DFT results

Calculations on the reaction SiH3CH3* → SiH2CH3* + H* on Si-terminated NiSi2(111) precovered with 7.8 CO per nm² (1.15 nm² cell) with harmonic transition-state theory on optB88-vdW//rev-vdW-DF2 (remark: the same calculation in rev-vdW-DF2 missed its lab check on clean surfaces' barriers; an adsorbed state may be short-lived; the layer has a lower arrangement that the search missed; the surface itself rearranges; the layer is metastable) yield a log10 of the forward rate constant in s⁻¹ at 200 °C of 6.1, a log10 of the forward rate constant in s⁻¹ at 300 °C of 7.0 and a log10 of the forward rate constant in s⁻¹ at 400 °C of 7.6.